Computed values

BaSrZrS4 (P21/m)
functional: MS1
hole mass (harmonic mean over directions): 1.464 m_e

MgCaSTe (Amm2), constrained to the MgCdSTe lattice
functional: DFT (PBEsol)
mean distance to the nearest neighbour: 2.654 Å
mean distance from the Ca site to its 6 nearest neighbours: 2.861 Å

Rb2CuNiCl6 (P-3m1)
functional: r2SCAN meta-GGA
largest spin moment on one atom: 1.577 μB

rubidium trichloromanganate (P4/mbm), FM configuration
functional: N12
magnetic moment: 1.0 μB per atom